ωB97X-D3(BJ) run on reaction intermediate of Rh(CH₂CHCH₂)(CO)₂ + AlCl₃ → RhCl(CO)₂ + Al(CH₂CHCH₂)Cl₂ (ligand exchange, gas phase), singlet, with both the old and the new bonds finished: entropy at 298 K and 1 bar relative to the separated reactants = -171.3 J/(mol K), total Hirshfeld charge on the first reactant's atoms = 0.26 e